DFT results

Formula	Space group	Theory	Result
Th3P4-type Th3As4	-	r²SCAN+rVV10	Vzz(Th) 3.40 ×10²¹ V/m²; Th quadrupolar asymmetry parameter ηQ 0.00; abs(CQ) for Th 256 MHz; highest ν_NQR(Th) 76.8 MHz; Vzz(As) -1.07 ×10²¹ V/m²; As quadrupolar asymmetry parameter ηQ 0.00
N2 O6 Sr1	Fdd2, #43	DFT-r2SCAN	Vzz(Sr) -1.81 ×10²¹ V/m²; Sr quadrupolar asymmetry parameter ηQ 0.56; abs(CQ) for Sr 13.4 MHz; highest ν_NQR(Sr) 2.17 MHz; Vzz(N) -0.60 ×10²¹ V/m²; N quadrupolar asymmetry parameter ηQ 0.38
Sc2Pd6Al	R-3m	DFT-r2SCAN	Vzz(Sc) 1.74 ×10²¹ V/m²; Sc quadrupolar asymmetry parameter ηQ 0.00; abs(CQ) for Sc 9.28 MHz; highest ν_NQR(Sc) 1.99 MHz; Vzz(Pd) -9.44 ×10²¹ V/m²; Pd quadrupolar asymmetry parameter ηQ 0.08
Al3 Co1 La1	Pnma, #62	DFT-r2SCAN	Vzz(La) 13.6 ×10²¹ V/m²; La quadrupolar asymmetry parameter ηQ 0.17; abs(CQ) for La 67.9 MHz; highest ν_NQR(La) 14.5 MHz; Vzz(Co) 1.96 ×10²¹ V/m²; Co quadrupolar asymmetry parameter ηQ 0.93
As1 Ca1 N1 Ni2	Cmcm, #63	DFT-r2SCAN	Vzz(Ca) 3.21 ×10²¹ V/m²; Ca quadrupolar asymmetry parameter ηQ 0.40; abs(CQ) for Ca 3.16 MHz; highest ν_NQR(Ca) 0.667 MHz; Vzz(Ni) 2.90 ×10²¹ V/m²; Ni quadrupolar asymmetry parameter ηQ 0.75
F9 Na1 Np2	Pnma, #62	r²SCAN+U	Vzz(Na) 0.81 ×10²¹ V/m²; Na quadrupolar asymmetry parameter ηQ 0.39; abs(CQ) for Na 2.03 MHz; highest ν_NQR(Na) 1.04 MHz
La3HfAs4	Cmmm	r²SCAN+rVV10	Vzz(Hf) -5.18 ×10²¹ V/m²; Hf quadrupolar asymmetry parameter ηQ 0.28; abs(CQ) for Hf 422 MHz; highest ν_NQR(Hf) 89.7 MHz
Ac1 Sc2 Te6 Tl3	C2/m, #12	r²SCAN+rVV10	Vzz(Sc) 0.49 ×10²¹ V/m²; Sc quadrupolar asymmetry parameter ηQ 0.74; abs(CQ) for Sc 2.58 MHz; highest ν_NQR(Sc) 0.521 MHz; Vzz(Ac) 7.09 ×10²¹ V/m²; Ac quadrupolar asymmetry parameter ηQ 0.62
Co2 Cu1 Hf4 Ir1	R-3m, #166	DFT-r2SCAN	Vzz(Co) 0.08 ×10²¹ V/m²; Co quadrupolar asymmetry parameter ηQ 0.00; abs(CQ) for Co 0.808 MHz; highest ν_NQR(Co) 0.173 MHz; Vzz(Cu) -0.20 ×10²¹ V/m²; Cu quadrupolar asymmetry parameter ηQ 0.00
AgInBr4	P-42c	r²SCAN+rVV10	Vzz(Ag) -0.77 ×10²¹ V/m²; Ag quadrupolar asymmetry parameter ηQ 0.00; Vzz(In) -2.77 ×10²¹ V/m²; In quadrupolar asymmetry parameter ηQ 0.47; abs(CQ) for In 51.7 MHz; highest ν_NQR(In) 8.46 MHz
F8 Na2 Pb1 Zn1	Cmmm, #65	DFT-r2SCAN	Vzz(Zn) -12.7 ×10²¹ V/m²; Zn quadrupolar asymmetry parameter ηQ 0.38; abs(CQ) for Zn 37.5 MHz; highest ν_NQR(Zn) 10.9 MHz
SrCeInBr6	P-31c	r²SCAN+U	Vzz(Sr) 1.37 ×10²¹ V/m²; Sr quadrupolar asymmetry parameter ηQ 0.00; abs(CQ) for Sr 10.1 MHz; highest ν_NQR(Sr) 1.69 MHz; Vzz(In) 0.60 ×10²¹ V/m²; In quadrupolar asymmetry parameter ηQ 0.00
Ag1 Ga1 Hg2 Se4	I-42m, #121	r²SCAN+rVV10	Vzz(Se) -13.1 ×10²¹ V/m²; Se quadrupolar asymmetry parameter ηQ 0.67
Al2 Nb3 Ti3	Pmmm, #47	DFT-r2SCAN	Vzz(Al) -0.94 ×10²¹ V/m²; Al quadrupolar asymmetry parameter ηQ 0.33; abs(CQ) for Al 3.33 MHz; highest ν_NQR(Al) 0.979 MHz
Hf1 S1 Se1	P2_1/m, #11	r²SCAN+rVV10	Vzz(S) 0.34 ×10²¹ V/m²; S quadrupolar asymmetry parameter ηQ 0.74; abs(CQ) for S 0.573 MHz; highest ν_NQR(S) 0.312 MHz
CeRhSi	Pnma	DFT-r2SCAN	Vzz(Rh) -2.14 ×10²¹ V/m²; Rh quadrupolar asymmetry parameter ηQ 0.65; Vzz(Si) -2.11 ×10²¹ V/m²; Si quadrupolar asymmetry parameter ηQ 0.50
As4 Mn1 Ni3 Sr2	P-4m2, #115	DFT-r2SCAN	Vzz(Sr) 0.81 ×10²¹ V/m²; Sr quadrupolar asymmetry parameter ηQ 0.68; abs(CQ) for Sr 5.95 MHz; highest ν_NQR(Sr) 0.953 MHz; Vzz(Mn) 1.26 ×10²¹ V/m²; Mn quadrupolar asymmetry parameter ηQ 0.00
Ca1 Cr1 Cs1 F6	Imma, #74	r²SCAN+U	Vzz(Cs) -1.70 ×10²¹ V/m²; Cs quadrupolar asymmetry parameter ηQ 0.27; abs(CQ) for Cs 0.141 MHz; highest ν_NQR(Cs) 0.030 MHz; Vzz(Ca) 3.37 ×10²¹ V/m²; Ca quadrupolar asymmetry parameter ηQ 0.46
Ag2 Br8 K1 Sb1	P-1, #2	r²SCAN+rVV10	Vzz(Sb) -3.14 ×10²¹ V/m²; Sb quadrupolar asymmetry parameter ηQ 0.43; abs(CQ) for Sb 41.2 MHz; highest ν_NQR(Sb) 12.0 MHz
xenotime-type LuPO4	-	DFT-r2SCAN	Vzz(Lu) -3.33 ×10²¹ V/m²; Lu quadrupolar asymmetry parameter ηQ 0.00; abs(CQ) for Lu 281 MHz; highest ν_NQR(Lu) 60.2 MHz; Vzz(P) -0.82 ×10²¹ V/m²; P quadrupolar asymmetry parameter ηQ 0.00
Au5 Cu4 Ni1	P4/mmm, #123	DFT-r2SCAN	Vzz(Ni) -0.98 ×10²¹ V/m²; Ni quadrupolar asymmetry parameter ηQ 0.00; abs(CQ) for Ni 3.84 MHz; highest ν_NQR(Ni) 1.92 MHz
LiI·H2O	Pmma, #51	r²SCAN+rVV10	Vzz(I) -7.06 ×10²¹ V/m²; I quadrupolar asymmetry parameter ηQ 0.17; abs(CQ) for I 118 MHz; highest ν_NQR(I) 35.1 MHz
Co1 Ir4 V4	I4/mmm, #139	DFT-r2SCAN	Vzz(V) -1.01 ×10²¹ V/m²; V quadrupolar asymmetry parameter ηQ 0.51; abs(CQ) for V 1.27 MHz; highest ν_NQR(V) 0.264 MHz; Vzz(Co) 2.07 ×10²¹ V/m²; Co quadrupolar asymmetry parameter ηQ 0.00
Ag1 Nb3 S8 V1	R3m, #160	r²SCAN+rVV10	Vzz(Ag) -11.1 ×10²¹ V/m²; Ag quadrupolar asymmetry parameter ηQ 0.00; Vzz(V) -6.77 ×10²¹ V/m²; V quadrupolar asymmetry parameter ηQ 0.00; abs(CQ) for V 8.51 MHz; highest ν_NQR(V) 1.82 MHz